When polar orthorhombic (Pca21) Hf0.5Zr0.5O2 with La on 6.25% of the cation sites and F on 3.12% of the anion sites (stress-free, one quasi-random Hf15Zr15La2O62F2 cell) is calculated with r2SCAN+rVV10, the volume per cation site is 34.35 Å³ and the mean polar displacement of the anions from their fluorite sites is 0.277 Å.

When B3-type GaN with cation-site occupancies of 8.33% Zn and 4.17% Nb (zero stress, one Ga42Zn4Nb2N48 special quasirandom structure (SQS)) is calculated with r2SCAN+rVV10, the volume per cation site is 23.00 Å³.

We ran r2SCAN+rVV10 on Y-substituted wurtzite Al0.75Sc0.25N (8.33% cation-site substitution) ((0001) film, -1% biaxial strain, one Al32Sc12Y4N48 SQS, lowest-barrier unconstrained switching path found, 48 f.u.) and found that its volume per cation site (at the transition state) is 23.66 Å³, its c/a ratio (at the transition state) is 1.590 and its computed band gap (at the transition state) is 3.59 eV.

We ran r2SCAN+rVV10 on Zn and Hf co-doped wurtzite GaN (16.7% and 16.7% of cation sites, respectively) (stress-free, one Ga32Zn8Hf8N48 SQS, most favourable unconstrained ferroelectric reversal path identified in a cell of 48 f.u.) and found that its volume per cation site (at the transition state) is 24.50 Å³, its c/a ratio (at the transition state) is 1.616 and its computed band gap (at the transition state) is 1.73 eV.

We ran r2SCAN+rVV10 on Pca2₁ HfO2 with 3.12% Be on cation sites, compensated by vacancies on 1.56% of O sites ((001) film, 0% epitaxial strain, one Hf31BeO63 SQS supercell) and found that its volume per cation site is 33.13 Å³, its mean polar displacement of the anions from their fluorite sites is 0.266 Å and its mean in-plane stress (positive if tensile) is 0.0 GPa.

We ran r2SCAN+rVV10 on Pca2₁ HfO2 with 6.25% Al on cation sites, compensated by vacancies on 1.56% of O sites ((001) epitaxial film, biaxial strain of -1%, alloy modelled by one Hf30Al2O63 SQS, spatially uniform switching via a tetragonal structure) (remark: the tetragonal structure is distorted) and found that its volume per cation site (at the transition state) is 32.51 Å³ and its computed band gap (at the transition state) is 4.38 eV.

When vacancy-compensated Ge-doped AlN in the layered hexagonal phase, kept flat, with 12.5% Ge and 4.17% vacancies per cation site (zero stress, one Al40Ge6N48 special quasirandom structure (SQS)) is calculated with r2SCAN+rVV10, the volume per cation site is 19.58 Å³ and the c/a ratio is 1.273.

When cubic (B1) Al0.67Sc0.33N with 2.08% cation-site Be and 2.08% anion-site O substitution (zero stress, one Al31Sc16BeN47O special quasirandom structure (SQS)) is calculated with r2SCAN+rVV10, the volume per cation site is 18.67 Å³.

When Y-doped wurtzite Zn0.67Mg0.33O with Y on 12.5% of cation sites and charge-compensating vacancies on 6.25% of cation sites (zero stress, one Zn23Mg16Y6O48 special quasirandom structure (SQS)) is calculated with r2SCAN+rVV10, the volume per cation site is 24.04 Å³, the c/a ratio is 1.496 and the mean internal parameter u is 0.4163.

We ran r2SCAN+rVV10 on Pca2₁ Hf0.5Zr0.5O2 with 9.38% Ca on cation sites, compensated by vacancies on 4.69% of O sites (0 GPa, one Zr15Hf14Ca3O61 quasirandom supercell, spatially uniform +P to −P switching, cross-plane oxygen motion through Pbcm) (remark: a more distorted form of the stress-free polar phase is lower) and found that its volume per cation site (at the transition state) is 33.78 Å³ and its computed band gap (at the transition state) is 3.76 eV.

We ran r2SCAN+rVV10 on zinc blende AlN with Zn on 16.7% of the cation sites and Si on 16.7% of the cation sites (stress-free, one quasi-random Al32Zn8Si8N48 cell) and found that its volume per cation site is 20.74 Å³.

We ran r2SCAN+rVV10 on polar orthorhombic (Pca21) ZrO2 with Be on 3.12% of the cation sites and compensating vacancies on 1.56% of the O sites (stress-free, one quasi-random Zr31BeO63 cell, lowest unconstrained path found for polarization reversal in 32 formula units) and found that its volume per cation site (at the transition state) is 33.98 Å³ and its computed band gap (at the transition state) is 4.42 eV.

We ran r2SCAN+rVV10 on orthorhombic Pbcn HfO2 (polar-phase (111) in-plane lattice, ε_∥ = +2%, this phase in its lowest-energy epitaxial orientation) and found that its volume per cation site is 35.77 Å³ and its mean in-plane stress (positive if tensile) is 0.6 GPa.

We ran r2SCAN+rVV10 on the polar Pca2₁ phase of HfO2 with 12.5 cat.% Al and F on 6.25% of anion sites (fully relaxed, one Hf28Al4O60F4 SQS, uniform switching through the tetragonal P4_2/nmc structure) (remark: a more distorted form of the stress-free polar phase is lower; the tetragonal structure is distorted) and found that its volume per cation site (at the transition state) is 33.12 Å³ and its computed band gap (at the transition state) is 4.91 eV.

When ZrO2 (Pca2₁) ((011) growth plane, -3% biaxial strain) is calculated with r2SCAN+rVV10, the volume per cation site is 32.84 Å³, the mean polar displacement of the anions from their fluorite sites is 0.305 Å and the mean in-plane stress (positive if tensile) is -11.8 GPa.

We ran r2SCAN+rVV10 on polar orthorhombic (Pca21) ZrO2 with La on 6.25% of the cation sites and Ta on 6.25% of the cation sites (stress-free, one quasi-random Zr28La2Ta2O64 cell, uniform polarization reversal with the polar and spacer layers swapping roles) and found that its volume per cation site (at the transition state) is 34.61 Å³ and its computed band gap (at the transition state) is 4.25 eV.

We ran r2SCAN+rVV10 on Sm:HfO2 in the non-polar Pbcn phase, with Sm on 6.25% of cation sites and compensating V_O on 1.56% of O sites (zero stress, one Hf30Sm2O63 special quasirandom structure (SQS)) and found that its volume per cation site is 36.39 Å³.

We ran r2SCAN+rVV10 on sodium and aluminum co-doped ZnO, hexagonal BN-like polymorph with planarity enforced, 16.7% and 16.7% of cation sites respectively (zero stress, one Zn32Na8Al8O48 special quasirandom structure (SQS)) and found that its volume per cation site is 22.38 Å³ and its c/a ratio is 1.252.

When Li and Zr co-doped wurtzite GaN (4.17% and 8.33% of cation sites, respectively) (zero stress, one Ga42Zr4Li2N48 special quasirandom structure (SQS)) is calculated with r2SCAN+rVV10, the volume per cation site is 23.27 Å³, the c/a ratio is 1.616 and the mean internal parameter u is 0.3787.

We ran r2SCAN+rVV10 on polar orthorhombic (Pca21) Hf0.5Zr0.5O2 with Mg on 3.12% of the cation sites and compensating vacancies on 1.56% of the O sites ((111) film at 0% biaxial strain, one quasi-random Zr16Hf15MgO63 cell, uniform polarization reversal with the polar and spacer layers swapping roles) and found that its volume per cation site (at the transition state) is 33.57 Å³ and its computed band gap (at the transition state) is 4.39 eV.

When B-substituted wurtzite GaN (16.7% cation-site substitution) ((0001) film, +2% biaxial strain, one Ga40B8N48 SQS, lowest-barrier unconstrained switching path found, 48 f.u.) is calculated with r2SCAN+rVV10, the volume per cation site (at the transition state) is 21.44 Å³, the c/a ratio (at the transition state) is 1.612 and the computed band gap (at the transition state) is 2.51 eV.

We ran r2SCAN+rVV10 on antipolar orthorhombic (Pbca) HfO2 with Nb on 6.25% of the cation sites and N on 3.12% of the anion sites (stress-free, one quasi-random Hf30Nb2O62N2 cell) and found that its volume per cation site is 32.78 Å³.

When layered hexagonal (held flat) Al0.75Sc0.25N with Zn on 2.08% of the cation sites and Si on 2.08% of the cation sites (stress-free, one quasi-random Al34Sc12SiZnN48 cell) is calculated with r2SCAN+rVV10, the volume per cation site is 21.19 Å³ and the c/a ratio is 1.253.

When Lu- and Ta-codoped o-HfO2 (Pca2₁), Lu at 3.12% and Ta at 3.12% of the cation sublattice (0 GPa, one Hf30LuTaO64 quasirandom supercell, spatially uniform +P to −P switching, cross-plane oxygen motion through Pbcm) is calculated with r2SCAN+rVV10, the volume per cation site (at the transition state) is 32.33 Å³ and the computed band gap (at the transition state) is 4.29 eV.

When polar orthorhombic (Pca21) Hf0.5Zr0.5O2 with Sc on 6.25% of the cation sites and compensating vacancies on 1.56% of the O sites ((001) film at -3% biaxial strain, one quasi-random Hf15Zr15Sc2O63 cell, lowest unconstrained path found for polarization reversal in 32 formula units) is calculated with r2SCAN+rVV10, the volume per cation site (at the transition state) is 32.24 Å³ and the computed band gap (at the transition state) is 3.77 eV.

We ran r2SCAN+rVV10 on wurtzite GaN with Gd on 8.33% of the cation sites ((0001) film at -2% biaxial strain, one quasi-random Ga44Gd4N48 cell, lowest unconstrained path found for polarization reversal in 48 formula units) (remark: 4f levels left out) and found that its volume per cation site (at the transition state) is 23.64 Å³, its c/a ratio (at the transition state) is 1.714 and its computed band gap (at the transition state) is 2.20 eV.

We ran r2SCAN+rVV10 on Er-substituted wurtzite AlN (41.7% cation-site substitution) (zero external stress, single Al28Er20N48 SQS cell, concerted ferroelectric switching via layered hexagonal geometry) (remark: 4f levels left out) and found that its volume per cation site (at the transition state) is 25.29 Å³, its c/a ratio (at the transition state) is 1.280 and its computed band gap (at the transition state) is 1.70 eV.

When non-polar orthorhombic (Pbcn) HfO2 with Zr on 50% of the cation sites, with the dopants filling adjacent cation planes in turn, normal to the polar phase's c axis (fully relaxed Hf16Zr16O64 supercell) is calculated with r2SCAN+rVV10, the volume per cation site is 36.68 Å³.

We ran r2SCAN+rVV10 on Sc:AlN (layered hexagonal, held planar, 16.7 cat.% Sc, full dopant columns along [0001]) (fully relaxed Al40Sc8N48 supercell) and found that its volume per cation site is 20.62 Å³ and its c/a ratio is 1.267.

We ran r2SCAN+rVV10 on Pca2₁ Hf0.5Zr0.5O2 with 6.25% Y on cation sites, compensated by vacancies on 1.56% of O sites ((111) film, +3% biaxial strain, one Hf15Zr15Y2O63 SQS, lowest-barrier unconstrained switching path found, 32 f.u.) and found that its volume per cation site (at the transition state) is 34.70 Å³ and its computed band gap (at the transition state) is 4.07 eV.

We ran r2SCAN+rVV10 on the polar Pca2₁ phase of HfO2 with 3.12 cat.% Sc and F on 1.56% of anion sites (zero stress, one Hf31ScO63F special quasirandom structure (SQS)) and found that its volume per cation site is 33.11 Å³ and its mean polar displacement of the anions from their fluorite sites is 0.285 Å.

We ran r2SCAN+rVV10 on rock salt GaN with Sc on 41.7% of the cation sites (stress-free, one quasi-random Ga28Sc20N48 cell) and found that its volume per cation site is 20.43 Å³.